Computed values

ωB97M-V/SMD//B3LYP-D4 gives the first transition state in the aqueous oxidation of the Si-Si bond of Si(AsH2)(SiH3)(OH)-SiH3 (a cluster model of silicon with arsenic) by HO2⁻ (3 further explicit waters, etchant at 1 mol/L, multistep oxidation; at this point: Si-O forms) a Wiberg bond order (WBO) of the silicon–silicon bond to the leaving group of 0.95, a partial charge on the central Si from IAO population analysis of 0.69 e, an IAO charge on the leaving Si of 0.36 e and a WBI(Si–O, forming) of 0.15.